{"formula": "amorphous TiC", "case": "melt-quenched", "xc": "DFT-PBEsol", "remark": "some light atoms bonded to each other; not fully relaxed; a learned potential made the glass", "density [g/cm³]": 4.59, "volume change from the Fm-3m crystal with as many atoms (uncertain by 0.5 points or more) [%]": 9.1}
{"formula": "wurtzite-type Al0.67Sc0.33N with boron substituted on 16.7% of the cation sites", "case": "(0001) layer biaxially strained by -2%, one Al24Sc16B8N48 quasirandom cell, no configurational averaging", "xc": "r2SCAN+rVV10", "density [g/cm³]": 3.446, "effective polar phonon frequency (perpendicular to c) [cm-1]": 596, "effective polar phonon frequency (along c) [cm-1]": 452}
{"formula": "solid C8H12GeO8 (SMILES CC(=O)[O][Ge]([O]C(C)=O)([O]C(C)=O)[O]C(C)=O)", "case": "molecular crystal, P-421c symmetry, primitive-cell Z = 2, hypothetical structure with the Si analogue as template", "xc": "rev-vdW-DF2", "density [g/cm³]": 1.710, "lattice constant a [Å]": 7.336, "lattice constant c [Å]": 11.144, "lowest optical phonon wavenumber at Γ [cm-1]": 32}
{"formula": "polar orthorhombic (Pca21) Hf0.5Zr0.5O2 with W on 12.5% of the cation sites and compensating vacancies on 6.25% of the cation sites", "case": "stress-free, one quasi-random Zr14Hf12W4O64 cell", "xc": "r2SCAN+rVV10", "remark": "the polar phase is strongly distorted", "density [g/cm³]": 7.825, "effective polar phonon frequency [cm-1]": 290}
{"formula": "tetragonal (P42/nmc) Hf0.5Zr0.5O2 with Mg on 3.12% of the cation sites and compensating vacancies on 1.56% of the O sites", "case": "clamped to the polar phase's (111) plane at +1% biaxial strain, in its own lowest orientation, one quasi-random Zr16Hf15MgO63 cell", "xc": "r2SCAN+rVV10", "remark": "the tetragonal cell is distorted, and is tetragonal only on average", "density [g/cm³]": 8.025, "effective polar phonon frequency [cm-1]": 234}
{"formula": "AlRu", "sg": "No. 221", "case": "randomly distributed Al vacancies, Al-site fraction 6%, overall site fraction 2.8/100", "xc": "DFT-PBEsol", "density [g/cm³]": 8.06, "volume change from the perfect crystal with as many sites (uncertain by 0.5 points or more) [%]": -1.2}
{"formula": "tetragonal ZrO2:Ga,Ta (P42/nmc, 3.12% Ga and 3.12% Ta relative to all cations)", "case": "unstressed, disorder represented by a single Zr30GaTaO64 quasirandom cell", "xc": "r2SCAN+rVV10", "density [g/cm³]": 6.214, "effective polar phonon frequency [cm-1]": 199}
{"formula": "solid C12H27S3Sb (SMILES CC(C)(C)[S][Sb]([S]C(C)(C)C)[S]C(C)(C)C)", "case": "molecular crystal, space group P63, 2 formula units per primitive cell, an ordered model of a disordered crystal", "xc": "rev-vdW-DF2", "density [g/cm³]": 1.477, "lattice constant a [Å]": 10.369, "lattice constant c [Å]": 9.401}
{"formula": "Ru35Al65 in amorphous form", "case": "prepared by the melt-quenching technique", "xc": "DFT-PBEsol", "remark": "one sample is partly crystalline; a learned potential made the glass", "density [g/cm³]": 6.06}
{"formula": "Gd-doped, O-deficient tetragonal HfO2 (P42/nmc) with Gd on 12.5% of cation sites and compensating vacancies on 3.12% of O sites", "case": "lattice-matched to the polar phase's (111) plane under +2% biaxial strain, own minimum-energy orientation, cation disorder from a single Hf28Gd4O62 SQS", "xc": "r2SCAN+rVV10", "remark": "the tetragonal cell is distorted, and is tetragonal only on average", "density [g/cm³]": 10.011, "effective polar phonon frequency [cm-1]": 228}
{"formula": "P21/c Hf0.5Zr0.5O2 with 3.12% of the cations replaced by Gd and 3.12% by Ta", "case": "unstressed, disorder represented by a single Hf15Zr15GdTaO64 quasirandom cell", "xc": "r2SCAN+rVV10", "density [g/cm³]": 8.081, "effective polar phonon frequency [cm-1]": 344}
{"formula": "polar Pca2₁ ZrO2 containing Fe on 6.25% of cation sites together with compensating O-site vacancies on 1.56% of O sites", "case": "unstressed, disorder represented by a single Zr30Fe2O63 quasirandom cell", "xc": "r2SCAN+rVV10", "density [g/cm³]": 5.934, "effective polar phonon frequency [cm-1]": 294}
{"formula": "NiSi", "sg": "No. 62", "case": "H atoms randomly occupying interstitial sites, defect-to-lattice-site ratio 3.1:100", "xc": "DFT-PBEsol", "density [g/cm³]": 6.06, "volume change from the perfect crystal with as many sites (uncertain by 0.5 points or more) [%]": 0.6}
{"formula": "wurtzite AlN with Ca on 4.17% of the cation sites and O on 4.17% of the anion sites", "case": "stress-free, one quasi-random Al46Ca2N46O2 cell", "xc": "r2SCAN+rVV10", "density [g/cm³]": 3.265, "effective polar phonon frequency (perpendicular to c) [cm-1]": 659, "effective polar phonon frequency (along c) [cm-1]": 591}
{"formula": "monoclinic (P21/c) Hf0.5Zr0.5O2 with La on 6.25% of the cation sites and compensating vacancies on 1.56% of the O sites", "case": "clamped to the polar phase's (111) plane at 0% biaxial strain, in its own lowest orientation, one quasi-random Hf15Zr15La2O63 cell", "xc": "r2SCAN+rVV10", "remark": "the monoclinic phase is strongly distorted", "density [g/cm³]": 8.304, "effective polar phonon frequency [cm-1]": 326}
{"formula": "solid Zr(C9H20N3)2Cl2 (C9H20N3 has SMILES CCN=C([N-]C(C)(C)C)N(C)C)", "case": "molecular crystal, space group P21/c, 4 formula units per primitive cell, an ordered model of a disordered crystal", "xc": "rev-vdW-DF2", "density [g/cm³]": 1.381, "lattice constant along the unique axis [Å]": 12.037}
{"formula": "solid In(C5H10NOS)(Et)2 (C5H10NOS has SMILES CCN(CC)C(=O)[S-])", "case": "molecules joined by long bonds, space group P21/c, 4 formula units per primitive cell", "xc": "rev-vdW-DF2", "density [g/cm³]": 1.714, "lattice constant along the unique axis [Å]": 7.853, "lowest optical phonon wavenumber at Γ [cm-1]": 26}
{"formula": "wurtzite GaN with La on 25% of the cation sites", "case": "stress-free, one quasi-random Ga36La12N48 cell", "xc": "r2SCAN+rVV10", "density [g/cm³]": 6.288, "effective polar phonon frequency (perpendicular to c) [cm-1]": 414, "effective polar phonon frequency (along c) [cm-1]": 376}
{"formula": "monoclinic (P21/c) ZrO2 with Si on 6.25% of the cation sites", "case": "stress-free, one quasi-random Zr30Si2O64 cell", "xc": "r2SCAN+rVV10", "density [g/cm³]": 5.643, "effective polar phonon frequency [cm-1]": 358}
{"formula": "wurtzite AlN with Zn on 25% of the cation sites and V on 12.5% of the cation sites", "case": "stress-free, one quasi-random Al30Zn12V6N48 cell", "xc": "r2SCAN+rVV10", "density [g/cm³]": 4.108}
{"formula": "wurtzite AlN with Gd on 33.3% of the cation sites", "case": "stress-free, one quasi-random Al32Gd16N48 cell", "xc": "r2SCAN+rVV10", "density [g/cm³]": 5.510, "effective polar phonon frequency (perpendicular to c) [cm-1]": 525, "effective polar phonon frequency (along c) [cm-1]": 442}
{"formula": "Y- and Nb-codoped o-HfO2 (Pca2₁), Y at 6.25% and Nb at 6.25% of the cation sublattice", "case": "unstressed, disorder represented by a single Hf28Y2Nb2O64 quasirandom cell", "xc": "r2SCAN+rVV10", "density [g/cm³]": 9.945, "effective polar phonon frequency [cm-1]": 305}
{"formula": "w-Al0.75Sc0.25N with 6.25% Hf and 2.08% compensating vacancies on the cation sublattice", "case": "(0001) layer biaxially strained by -2%, one Al32Sc12Hf3N48 quasirandom cell, no configurational averaging", "xc": "r2SCAN+rVV10", "density [g/cm³]": 4.023, "effective polar phonon frequency (perpendicular to c) [cm-1]": 627, "effective polar phonon frequency (along c) [cm-1]": 477}
{"formula": "wurtzite-type ZnO with magnesium substituted on 50% of the cation sites", "case": "(0001) layer biaxially strained by +3%, one Zn24Mg24O48 quasirandom cell, no configurational averaging", "xc": "r2SCAN+rVV10", "density [g/cm³]": 4.265, "effective polar phonon frequency (perpendicular to c) [cm-1]": 449, "effective polar phonon frequency (along c) [cm-1]": 358}